Relaxed structures from a DFT study of interstitial C near the interface of SiO2 on the polar faces of 4H-SiC (model 3)

They can include metastable forms and reference structures, such as a clean host or a free molecule. Learned potentials proposed many of the starting structures, and made any amorphous part.

A periodic cell (C92H8O62Si119, charge +1, net moment 1 μB), relaxed in r2SCAN:
281
Lattice="11.0972 0 0 -0.4268 11.089 0 -0.2774 0.1456 26.3739" pbc="T T T"
C 4.124 4.505 0.597
C 3.273 7.493 0.581
C 0.038 0.061 0.739
C 8.031 0.797 0.664
C 5.029 1.534 0.689
C 1.959 2.192 0.742
C 10.129 3.02 0.719
C 7.135 3.774 0.666
C 1.154 5.229 0.735
C 5.508 9.654 0.667
C 9.297 5.975 0.785
C 6.312 6.717 0.75
C 0.333 8.181 0.781
C 8.508 8.992 0.812
C 2.416 10.418 0.834
Si 3.716 2.761 1.221
Si 9.771 1.27 1.26
Si 6.738 2.036 1.295
Si 0.726 3.505 1.322
Si 8.848 4.25 1.308
Si 5.85 4.989 1.291
Si 2.866 5.747 1.252
Si 8.028 7.212 1.33
Si 5.011 7.949 1.288
Si 4.189 10.892 1.27
Si -0.105 6.464 1.354
Si 2.029 8.665 1.362
Si 10.228 9.454 1.393
Si 7.172 10.193 1.358
Si 1.625 0.552 1.609
C 9.729 1.282 3.191
C 6.727 2.029 3.191
C 3.723 2.767 3.157
C 0.747 3.505 3.221
C 8.854 4.243 3.207
C 5.859 4.987 3.187
C 2.885 5.736 3.171
C -0.097 6.465 3.243
C 8.016 7.223 3.221
C 5.01 7.947 3.19
C 7.164 10.17 3.235
C 4.17 10.894 3.191
C 2.04 8.671 3.253
C 10.176 9.431 3.275
C 1.615 0.55 3.402
Si 6.301 0.305 3.836
Si 8.439 2.515 3.824
Si 5.437 3.262 3.807
Si 2.459 4.006 3.814
Si 10.564 4.742 3.846
Si 7.576 5.481 3.824
Si 4.584 6.221 3.819
Si 6.723 8.438 3.837
Si 3.744 9.174 3.849
Si 3.345 1.054 3.872
Si 0.31 1.799 3.892
Si 1.611 6.949 3.858
Si 9.725 7.701 3.865
Si 0.768 9.89 3.93
Si 8.879 10.659 3.859
C 6.302 0.301 5.737
C 8.437 2.517 5.73
C 5.444 3.261 5.716
C 2.463 4.004 5.727
C 10.571 4.744 5.747
C 7.578 5.481 5.729
C 4.589 6.22 5.725
C 6.723 8.433 5.739
C 3.332 1.05 5.766
C 0.32 1.791 5.779
C 1.613 6.954 5.758
C 9.719 7.698 5.763
C 3.743 9.177 5.752
C 0.763 9.903 5.807
C 8.87 10.652 5.758
Si 6.726 2.028 6.34
Si 8.863 4.248 6.346
Si 5.868 4.988 6.34
Si 1.612 0.554 6.386
Si 9.712 1.289 6.373
Si 3.744 2.778 6.358
Si 0.756 3.518 6.369
Si 2.89 5.724 6.364
Si -0.095 6.468 6.376
Si 8.008 7.204 6.36
Si 5.017 7.939 6.363
Si 2.043 8.672 6.397
Si 10.145 9.418 6.396
Si 7.157 10.155 6.36
Si 4.174 10.898 6.372
C 6.724 2.026 8.236
C 8.87 4.252 8.239
C 5.867 4.987 8.239
C 1.607 0.552 8.284
C 9.715 1.284 8.26
C 3.737 2.776 8.255
C 0.759 3.518 8.265
C 2.887 5.726 8.264
C -0.088 6.478 8.274
C 8.013 7.206 8.256
C 5.014 7.933 8.264
C 2.039 8.677 8.293
C 10.147 9.421 8.29
C 7.157 10.148 8.258
C 4.167 10.894 8.264
Si 7.159 3.758 8.837
Si 10.992 0.057 8.91
Si 8.005 0.788 8.859
Si 5.011 1.536 8.863
Si 2.033 2.281 8.889
Si 10.144 3.01 8.867
Si 4.159 4.498 8.881
Si 1.184 5.242 8.901
Si 9.302 5.981 8.875
Si 6.308 6.711 8.869
Si 3.308 7.441 8.916
Si 0.332 8.2 8.931
Si 8.446 8.924 8.906
Si 5.447 9.657 8.88
Si 2.461 10.402 8.906
C 7.163 3.758 10.722
C -0.111 0.062 10.822
C 7.997 0.778 10.752
C 5.003 1.535 10.765
C 2.023 2.282 10.799
C 10.142 3.001 10.755
C 4.156 4.495 10.797
C 1.18 5.245 10.806
C 9.319 5.986 10.767
C 6.317 6.711 10.77
C 3.299 7.434 10.835
C 8.456 8.92 10.822
C 5.444 9.648 10.774
C 2.459 10.406 10.809
C 0.339 8.217 10.856
Si 6.729 2.03 11.296
Si 8.883 4.257 11.331
Si 5.888 4.987 11.329
Si 1.602 0.551 11.423
Si 9.683 1.287 11.401
Si 3.723 2.768 11.383
Si 0.734 3.523 11.396
Si -0.081 6.488 11.449
Si 8.034 7.181 11.416
Si 5.018 7.92 11.399
Si 7.152 10.139 11.39
Si 4.173 10.883 11.392
Si 2.868 5.71 11.477
Si 2.049 8.697 11.493
Si 10.152 9.441 11.502
C 6.723 2.03 13.182
C 8.899 4.267 13.172
C 5.888 4.971 13.23
C 1.601 0.583 13.309
C 9.636 1.282 13.313
C 0.705 3.522 13.273
C 8.038 7.157 13.323
C 5.029 7.878 13.276
C 7.137 10.124 13.268
C 4.193 10.883 13.281
C 3.719 2.76 13.384
C 2.864 5.68 13.447
C -0.058 6.504 13.357
C 2.083 8.723 13.438
C 10.16 9.469 13.471
Si 5.454 3.252 13.576
Si 6.315 0.317 13.816
Si 0.251 1.796 13.829
Si 8.4 2.599 13.845
Si 6.74 8.368 13.848
Si 3.337 0.993 13.908
Si 10.546 4.785 13.891
Si 7.616 5.394 13.906
Si 4.615 6.155 13.914
Si 2.356 3.931 14.037
Si 9.727 7.7 14.002
Si 3.854 9.157 13.98
Si 8.786 10.658 13.999
Si 1.638 7.002 14.05
Si 0.806 9.992 14.073
O 6.449 0.543 15.422
O 0.079 1.872 15.436
O 3.414 0.861 15.53
C 7.933 3.309 15.507
O 10.408 4.917 15.521
O 4.83 5.953 15.516
H 9.689 7.649 15.482
O 6.71 8.237 15.47
C 7.58 4.576 15.64
O 4.239 9.145 15.608
O 8.469 10.695 15.628
O 2.062 3.611 15.66
O 1.718 7.175 15.691
O 1.022 10.249 15.712
Si 0.999 2.643 16.517
Si 5.565 8.743 16.509
Si 7.132 11.102 16.483
Si 2.404 0.172 16.603
H 7.239 5.015 16.567
Si 10.548 4.898 17.131
Si 4.691 6.066 17.121
O 1.692 1.445 17.33
Si 1.843 6.777 17.262
O 6.33 9.935 17.291
O 7.94 1.172 17.507
O -0.014 3.417 17.506
O 3.161 5.905 17.521
O 5.223 7.544 17.531
O 0.626 5.845 17.621
O 5.478 4.875 17.843
O 2.74 10.548 17.816
O 9.333 5.521 18.009
O 1.809 7.913 18.404
Si 7.609 1.677 18.986
O 7.036 3.187 18.995
Si 5.725 4.099 19.243
O 10.504 7.664 19.437
Si 2.59 10.541 19.437
Si 9.627 6.281 19.45
O 6.532 0.694 19.709
O 4.472 3.168 19.655
Si 0.903 8.246 19.727
O 9.001 1.641 19.809
O 1.156 9.856 19.844
O 3.838 9.619 19.923
O 8.169 6.679 19.997
O 3.071 0.946 20.069
O 5.995 5.21 20.379
O 10.407 5.168 20.352
O 5.876 7.869 20.503
Si 3.849 2.177 20.789
Si 6.777 6.562 20.8
Si 4.782 8.935 21.047
O 1.367 7.634 21.162
Si 6.284 0.601 21.324
Si 9.053 1.71 21.417
O 5.025 1.536 21.701
O 2.92 3.048 21.773
Si 10.354 4.508 21.828
O 5.592 10.155 21.762
O 9.4 3.209 21.866
O 10.134 0.675 22.012
O 7.607 1.238 22.006
O 2.792 5.702 22.09
O 3.819 8.129 22.052
Si 2.47 7.279 22.297
O 0.692 4.147 22.444
O 7.123 6.421 22.378
Si 2.293 4.259 22.631
O 9.659 5.6 22.773
O 8.74 9.644 23.253
Si 8.269 6.017 23.435
Si 9.506 11.062 23.445
O 2.013 7.602 23.857
O -0.121 11.016 24.111
O 2.704 4.201 24.214
O 8.672 7.289 24.329
Si 8.059 8.752 24.42
O 9.038 0.84 24.468
O 7.783 4.914 24.484
O 6.452 8.624 24.519
O 5.285 4.147 24.599
O 7.143 2.437 24.658
O 3.958 9.124 24.68
O 5.963 11.111 24.658
O 4.082 6.418 24.753
Si 3.168 7.742 25.042
Si 3.921 4.835 25.101
Si 7.596 0.999 25.182
Si 6.764 3.888 25.183
Si 5.386 9.683 25.183
Si 0.827 0.397 25.555
O 1.366 1.972 25.697
O 8.537 9.457 25.788
O 1.75 10.553 25.784
H 4.759 1.661 25.964
H 9.885 3.19 25.993
H 0.824 5.369 26.009
H 6.052 6.862 26.029
H 9.055 6.135 26.07
H 0.055 8.337 26.057

A periodic cell (C92H8O62Si119, charge +1, net moment 1 μB), relaxed in r2SCAN:
281
Lattice="11.0972 0 0 -0.4268 11.089 0 -0.2774 0.1456 26.3739" pbc="T T T"
C 4.13 4.508 0.594
C 3.28 7.495 0.575
C 0.045 0.064 0.732
C 8.036 0.799 0.656
C 5.035 1.536 0.683
C 1.965 2.195 0.736
C 10.135 3.023 0.712
C 7.14 3.775 0.663
C 1.161 5.232 0.73
C 6.318 6.719 0.744
C 5.514 9.656 0.66
C 9.304 5.976 0.781
C 0.338 8.183 0.775
C 8.515 8.997 0.807
C 2.421 10.42 0.825
Si 3.722 2.763 1.216
Si 2.872 5.75 1.248
Si 9.777 1.273 1.253
Si 6.743 2.038 1.29
Si 0.732 3.508 1.316
Si 8.854 4.252 1.303
Si 5.856 4.992 1.287
Si 8.035 7.215 1.323
Si 5.018 7.952 1.281
Si 4.195 10.895 1.262
Si -0.098 6.466 1.35
Si 2.035 8.667 1.355
Si 10.235 9.457 1.387
Si 7.178 10.196 1.352
Si 1.631 0.555 1.601
C 9.736 1.286 3.185
C 6.733 2.031 3.185
C 3.729 2.771 3.151
C 0.753 3.508 3.215
C 8.861 4.245 3.202
C 5.866 4.99 3.182
C 2.891 5.739 3.166
C -0.09 6.468 3.238
C 8.023 7.226 3.214
C 5.016 7.95 3.184
C 2.047 8.674 3.246
C 7.17 10.173 3.228
C 4.175 10.897 3.184
C 10.184 9.435 3.269
C 1.621 0.553 3.395
Si 6.307 0.308 3.829
Si 8.445 2.518 3.818
Si 5.443 3.265 3.801
Si 2.465 4.01 3.81
Si 10.571 4.745 3.841
Si 7.583 5.484 3.818
Si 4.59 6.224 3.814
Si 6.73 8.441 3.829
Si 3.75 9.178 3.841
Si 3.352 1.058 3.866
Si 0.317 1.802 3.886
Si 1.618 6.952 3.853
Si 9.732 7.704 3.859
Si 0.776 9.895 3.924
Si 8.886 10.662 3.852
C 6.308 0.304 5.729
C 8.444 2.52 5.724
C 5.45 3.264 5.709
C 2.469 4.007 5.723
C 10.578 4.747 5.743
C 7.585 5.483 5.723
C 4.595 6.223 5.719
C 6.73 8.435 5.731
C 3.749 9.181 5.744
C 3.339 1.054 5.759
C 0.328 1.796 5.773
C 1.62 6.957 5.753
C 9.727 7.701 5.756
C 0.772 9.908 5.801
C 8.877 10.656 5.751
Si 6.731 2.031 6.334
Si 8.87 4.25 6.34
Si 5.873 4.99 6.333
Si 8.015 7.207 6.35
Si 7.163 10.159 6.348
Si 1.621 0.56 6.382
Si 9.721 1.294 6.366
Si 3.75 2.782 6.356
Si 0.764 3.521 6.368
Si 2.897 5.727 6.361
Si -0.087 6.471 6.37
Si 5.023 7.943 6.354
Si 2.051 8.676 6.391
Si 10.154 9.423 6.386
Si 4.18 10.902 6.366
C 6.728 2.028 8.227
C 3.743 2.781 8.25
C 8.876 4.254 8.234
C 5.872 4.989 8.233
C 8.022 7.209 8.247
C 7.163 10.151 8.242
C 1.617 0.561 8.28
C 9.725 1.289 8.252
C 0.767 3.521 8.267
C 2.894 5.728 8.263
C -0.08 6.48 8.27
C 5.019 7.938 8.252
C 2.046 8.68 8.287
C 10.158 9.426 8.28
C 4.173 10.898 8.255
Si 8.014 0.792 8.848
Si 7.161 3.758 8.829
Si -0.094 0.063 8.903
Si 5.014 1.541 8.863
Si 2.045 2.288 8.9
Si 10.152 3.014 8.863
Si 4.166 4.497 8.883
Si 1.192 5.245 8.901
Si 9.311 5.981 8.863
Si 6.311 6.714 8.854
Si 3.314 7.445 8.91
Si 0.34 8.202 8.925
Si 8.455 8.933 8.882
Si 5.453 9.662 8.869
Si 2.467 10.408 8.899
C 8.007 0.782 10.728
C 7.165 3.759 10.712
C -0.098 0.069 10.813
C 5.004 1.54 10.755
C 2.042 2.295 10.81
C 10.15 3.005 10.762
C 4.159 4.497 10.803
C 1.188 5.249 10.81
C 9.326 5.985 10.765
C 6.321 6.713 10.751
C 3.306 7.438 10.827
C 8.471 8.936 10.796
C 5.452 9.652 10.761
C 2.463 10.411 10.799
C 0.345 8.215 10.853
Si 6.727 2.023 11.298
Si 8.88 4.249 11.304
Si 5.883 4.981 11.321
Si 8.04 7.207 11.345
Si 1.616 0.564 11.421
Si 9.687 1.283 11.392
Si 3.75 2.774 11.447
Si 0.748 3.527 11.406
Si 5.023 7.926 11.386
Si 7.161 10.15 11.366
Si 4.178 10.893 11.38
Si 2.88 5.715 11.481
Si -0.07 6.487 11.453
Si 2.058 8.705 11.483
Si 10.167 9.449 11.49
C 6.728 2.01 13.126
C 8.884 4.261 13.203
C 5.89 4.969 13.222
C 7.156 10.122 13.239
C 1.615 0.593 13.307
C 9.653 1.284 13.303
C 0.706 3.533 13.288
C 8.054 7.2 13.285
C 5.032 7.884 13.264
C 4.196 10.887 13.264
C 3.763 2.778 13.404
C -0.053 6.498 13.376
C 2.089 8.73 13.423
C 2.878 5.685 13.451
C 10.173 9.475 13.458
Si 7.593 5.469 13.556
Si 6.327 0.315 13.781
Si 0.262 1.799 13.831
Si 8.372 2.555 13.826
Si 6.729 8.393 13.828
Si 3.358 1.02 13.907
Si 5.547 3.226 13.9
Si 10.537 4.782 13.917
Si 4.631 6.161 13.921
Si 2.383 3.922 14.041
Si 1.659 7.011 14.044
Si 9.751 7.716 13.994
Si 3.857 9.171 13.965
Si 8.795 10.66 13.985
Si 0.821 10.004 14.063
O 6.427 0.41 15.4
O 0.083 1.878 15.438
O 6.707 8.24 15.449
O 3.425 0.855 15.53
C 7.661 3.017 15.483
O 10.213 4.859 15.529
O 4.857 5.943 15.527
H 9.659 7.664 15.471
C 6.378 3.297 15.61
O 4.234 9.148 15.592
O 8.484 10.688 15.615
O 2.052 3.633 15.668
O 1.747 7.216 15.677
O 1.023 10.253 15.705
Si 1.004 2.649 16.519
H 5.919 3.644 16.523
Si 5.559 8.75 16.494
Si 7.136 11.064 16.47
Si 2.409 0.173 16.597
Si 10.493 4.884 17.127
Si 4.676 6.085 17.13
Si 1.831 6.777 17.239
O 1.7 1.45 17.327
O 6.357 9.9 17.305
O 7.923 1.145 17.495
O -0.006 3.429 17.508
O 0.565 5.882 17.509
O 3.137 5.882 17.49
O 5.179 7.572 17.522
O 2.73 10.538 17.813
O 5.474 4.956 17.933
O 9.302 5.489 18.04
O 1.806 7.876 18.415
Si 7.586 1.66 18.971
O 6.999 3.166 18.967
Si 5.723 4.105 19.289
O 10.497 7.646 19.432
Si 2.58 10.53 19.433
Si 9.616 6.266 19.466
O 6.515 0.678 19.702
O 4.459 3.177 19.678
Si 0.894 8.23 19.728
O 8.977 1.641 19.796
O 1.147 9.841 19.834
O 3.826 9.607 19.922
O 8.168 6.674 20.028
O 3.063 0.937 20.064
O 10.417 5.162 20.361
O 6.034 5.163 20.463
O 5.853 7.836 20.494
Si 3.837 2.165 20.797
Si 6.777 6.554 20.831
Si 4.771 8.915 21.04
O 1.352 7.628 21.17
Si 6.273 0.582 21.317
Si 9.038 1.704 21.405
O 5.013 1.514 21.701
O 2.905 3.028 21.786
Si 10.345 4.496 21.835
O 5.589 10.132 21.752
O 9.382 3.203 21.857
O 10.128 0.676 21.996
O 7.596 1.222 21.996
O 3.81 8.112 22.049
O 2.77 5.688 22.089
Si 2.459 7.267 22.3
O 7.124 6.468 22.411
O 0.678 4.127 22.463
Si 2.28 4.245 22.64
O 9.649 5.593 22.774
O 8.751 9.645 23.248
Si 9.511 11.067 23.434
Si 8.274 6.03 23.45
O 2.012 7.597 23.86
O -0.114 11.029 24.099
O 2.702 4.197 24.219
O 8.699 7.297 24.343
Si 8.073 8.757 24.42
O 9.042 0.842 24.457
O 7.777 4.929 24.494
O 6.466 8.626 24.517
O 5.285 4.14 24.596
O 7.154 2.443 24.651
O 4.086 6.415 24.745
O 3.969 9.119 24.672
O 5.968 11.114 24.651
Si 3.175 7.74 25.038
Si 3.924 4.833 25.099
Si 7.601 1.002 25.174
Si 6.766 3.889 25.182
Si 5.394 9.683 25.176
Si 0.833 0.401 25.547
O 1.373 1.976 25.691
O 8.545 9.47 25.785
O 1.754 10.555 25.775
H 4.764 1.665 25.958
H 9.89 3.193 25.987
H 0.831 5.372 26.004
H 6.058 6.863 26.023
H 9.064 6.136 26.067
H 0.06 8.338 26.051

A periodic cell (C92H8O62Si119, charge +2), relaxed in r2SCAN:
281
Lattice="11.0972 0 0 -0.4268 11.089 0 -0.2774 0.1456 26.3739" pbc="T T T"
C 4.149 4.511 0.603
C 3.286 7.495 0.575
C 0.05 0.069 0.721
C 8.042 0.798 0.655
C 5.047 1.54 0.685
C 1.977 2.2 0.73
C 10.146 3.027 0.711
C 7.151 3.769 0.688
C 1.175 5.236 0.728
C 6.33 6.72 0.742
C 5.515 9.655 0.656
C 9.318 5.981 0.784
C 0.348 8.187 0.77
C 8.52 8.999 0.802
C 2.425 10.425 0.812
Si 9.785 1.277 1.244
Si 3.735 2.767 1.214
Si 2.886 5.753 1.248
Si 6.754 2.035 1.3
Si 0.745 3.513 1.311
Si 8.869 4.256 1.305
Si 5.871 4.994 1.294
Si -0.084 6.471 1.347
Si 8.047 7.218 1.319
Si 5.026 7.952 1.276
Si 2.045 8.673 1.348
Si 7.183 10.196 1.347
Si 4.201 10.898 1.255
Si 10.244 9.463 1.376
Si 1.639 0.56 1.59
C 9.752 1.294 3.18
C 6.751 2.036 3.192
C 3.749 2.778 3.151
C 0.773 3.516 3.212
C 8.881 4.253 3.206
C 5.886 4.998 3.188
C 2.911 5.746 3.167
C -0.07 6.477 3.237
C 8.04 7.234 3.213
C 5.034 7.957 3.182
C 2.065 8.684 3.242
C 7.185 10.18 3.225
C 4.192 10.905 3.18
C 10.2 9.444 3.261
C 1.639 0.562 3.387
Si 6.324 0.315 3.828
Si 8.466 2.526 3.815
Si 5.464 3.273 3.8
Si 2.486 4.017 3.804
Si 10.593 4.753 3.836
Si 7.604 5.493 3.816
Si 4.611 6.233 3.811
Si 1.639 6.962 3.846
Si 9.752 7.714 3.85
Si 6.748 8.45 3.824
Si 3.769 9.188 3.835
Si 8.903 10.671 3.843
Si 3.37 1.066 3.859
Si 0.336 1.81 3.877
Si 0.793 9.905 3.914
C 6.334 0.317 5.731
C 8.471 2.532 5.725
C 5.479 3.277 5.712
C 2.498 4.019 5.721
C 10.607 4.758 5.742
C 7.613 5.497 5.724
C 4.623 6.238 5.719
C 1.648 6.971 5.749
C 6.755 8.451 5.729
C 3.776 9.196 5.743
C 8.901 10.669 5.747
C 3.365 1.067 5.757
C 0.353 1.807 5.769
C 9.753 7.716 5.751
C 0.796 9.922 5.796
Si 6.76 2.044 6.332
Si 3.781 2.794 6.349
Si 8.898 4.263 6.331
Si 5.902 5.005 6.328
Si 2.926 5.74 6.349
Si 8.041 7.224 6.34
Si 5.05 7.959 6.347
Si 7.19 10.174 6.346
Si 1.648 0.574 6.372
Si 9.747 1.304 6.359
Si 0.794 3.532 6.356
Si -0.059 6.487 6.354
Si 2.078 8.692 6.379
Si 10.179 9.437 6.376
Si 4.208 10.918 6.363
C 6.767 2.046 8.233
C 3.785 2.796 8.25
C 8.911 4.27 8.233
C 5.907 5.008 8.234
C 8.052 7.232 8.241
C 7.197 10.172 8.249
C 1.652 0.579 8.277
C 9.757 1.302 8.254
C 0.806 3.534 8.262
C 2.93 5.746 8.255
C -0.048 6.5 8.259
C 5.053 7.959 8.25
C 2.08 8.702 8.281
C 10.188 9.445 8.278
C 4.211 10.921 8.26
Si 10.191 3.025 8.842
Si 7.195 3.776 8.823
Si 9.341 6.007 8.837
Si 6.345 6.736 8.846
Si -0.055 0.08 8.895
Si 8.048 0.81 8.857
Si 5.059 1.563 8.869
Si 2.093 2.302 8.886
Si 4.201 4.514 8.874
Si 1.227 5.264 8.872
Si 3.35 7.465 8.894
Si 0.374 8.225 8.902
Si 8.486 8.953 8.882
Si 5.489 9.683 8.868
Si 2.506 10.431 8.89
C 10.199 3.017 10.748
C 7.205 3.785 10.719
C 9.358 6.017 10.741
C 6.359 6.74 10.746
C -0.047 0.087 10.813
C 8.049 0.804 10.754
C 5.067 1.571 10.777
C 2.113 2.31 10.812
C 4.199 4.52 10.799
C 1.224 5.268 10.786
C 3.342 7.462 10.812
C 0.384 8.246 10.84
C 8.505 8.958 10.809
C 5.491 9.676 10.766
C 2.513 10.443 10.792
Si 8.927 4.276 11.245
Si 6.783 2.057 11.334
Si 0.812 3.531 11.34
Si 5.919 5.016 11.314
Si 1.668 0.584 11.422
Si 9.741 1.293 11.386
Si -0.038 6.52 11.38
Si 8.068 7.228 11.351
Si 5.059 7.949 11.377
Si 7.194 10.168 11.387
Si 4.227 10.924 11.382
Si 3.824 2.804 11.469
Si 2.917 5.74 11.454
Si 2.104 8.738 11.453
Si 10.201 9.473 11.488
C 8.958 4.295 13.149
C 6.819 2.064 13.194
C 5.922 5.02 13.205
C 1.677 0.625 13.317
C 9.729 1.286 13.305
C 0.802 3.525 13.253
C 8.085 7.212 13.306
C 5.058 7.909 13.257
C 7.185 10.139 13.278
C 4.253 10.929 13.264
C 2.898 5.714 13.414
C -0.017 6.535 13.36
C 2.129 8.774 13.372
C 3.869 2.816 13.469
C 10.211 9.493 13.463
Si 10.649 4.792 13.567
Si 7.626 5.475 13.609
Si 6.375 0.356 13.815
Si 0.324 1.805 13.843
Si 8.491 2.571 13.81
Si 3.425 1.048 13.935
Si 4.638 6.192 13.906
Si 6.744 8.396 13.862
Si 3.889 9.209 13.936
Si 5.688 3.317 13.975
Si 2.469 3.953 14.047
Si 1.706 7.065 13.985
Si 9.771 7.742 13.997
Si 8.828 10.669 14.012
Si 0.863 10.026 14.051
O 6.467 0.532 15.431
O 0.113 1.975 15.445
C 8.112 3.439 15.454
C 6.792 3.785 15.539
O 4.712 5.927 15.518
H 9.702 7.663 15.471
O 6.656 8.16 15.48
O 3.477 0.835 15.552
O 1.745 7.366 15.595
O 4.235 9.199 15.558
O 8.485 10.694 15.641
O 2.119 3.634 15.656
O 1.032 10.276 15.689
O 9.152 4.119 16.047
H 6.475 4.498 16.288
Si 1.084 2.677 16.539
O 0.16 5.736 16.543
Si 5.491 8.71 16.499
Si 7.126 11.065 16.5
Si 2.439 0.153 16.6
Si 1.464 6.616 17.001
Si 4.388 6.064 17.108
Si 10.213 4.665 17.18
O 1.751 1.448 17.319
O 6.317 9.874 17.274
O 2.818 5.807 17.36
O 7.91 1.14 17.536
O 4.944 7.551 17.49
O 0.116 3.458 17.584
O 2.705 10.459 17.812
O 5.155 4.925 17.935
O 9.382 5.46 18.27
O 1.241 7.512 18.31
O 6.797 3.16 18.86
Si 7.475 1.694 18.982
Si 5.495 4.047 19.258
Si 2.531 10.402 19.432
O 6.447 0.669 19.709
O 4.28 3.063 19.664
Si 9.557 6.168 19.727
O 10.273 7.625 19.749
O 1.101 9.669 19.737
O 8.841 1.799 19.844
Si 0.733 8.088 19.759
O 3.767 9.46 19.905
O 2.969 0.788 20.112
O 8.057 6.407 20.198
O 5.812 5.068 20.468
O 10.468 5.066 20.505
O 5.82 7.736 20.547
Si 3.711 2.059 20.819
Si 6.629 6.388 20.931
O 1.361 7.519 21.139
Si 4.726 8.825 21.054
Si 6.195 0.538 21.324
Si 8.939 1.718 21.456
O 4.922 1.451 21.706
O 5.521 10.078 21.722
O 2.782 2.923 21.814
O 10.05 0.664 21.963
O 7.506 1.184 22.019
O 9.302 3.18 22.012
Si 10.317 4.432 21.991
O 2.705 5.59 22.129
O 3.778 8.022 22.073
Si 2.425 7.179 22.318
O 6.965 6.269 22.512
O 0.621 4.048 22.665
Si 2.238 4.152 22.715
O 9.603 5.614 22.801
O 8.751 9.632 23.245
Si 9.492 11.066 23.419
Si 8.213 5.983 23.497
O 1.977 7.561 23.866
O -0.126 11.065 24.075
O 2.748 4.121 24.262
O 8.615 7.287 24.336
O 9.016 0.836 24.441
Si 8.041 8.762 24.413
O 6.434 8.639 24.494
O 5.331 4.193 24.603
O 7.865 4.869 24.581
O 5.939 11.114 24.65
O 7.115 2.425 24.66
O 4.062 6.408 24.735
O 3.939 9.116 24.667
Si 3.154 7.732 25.034
Si 3.948 4.829 25.112
Si 7.583 0.99 25.174
Si 6.782 3.873 25.216
Si 5.366 9.684 25.17
Si 0.832 0.413 25.53
O 1.378 1.984 25.685
O 8.53 9.467 25.777
O 1.751 10.562 25.762
H 4.782 1.671 25.959
H 9.9 3.204 25.986
H 0.846 5.379 26.003
H 6.067 6.861 26.02
H 0.072 8.34 26.046
H 9.083 6.139 26.07
